Computed values

* gaseous TiF3Cl, name: chlorotrifluorotitanium: CCSD(T)//ωB97X-D3(BJ) (remark: not checked against measurements; a large triples correction) VDE (anion) 2.86 eV
* gaseous MnOF2, name: difluorooxomanganese: CCSD(T)//ωB97X-D3(BJ) (remark: not checked against measurements) VDE (anion) 3.82 eV